Compound & Space group & System & Method & Remark & Highest optical phonon frequency at Γ [cm⁻¹] \\
\hline
Fr2WOCl5 & I4mm & +3% biaxial strain in the (001) plane & PBEsol & without LO-TO splitting & 953 \\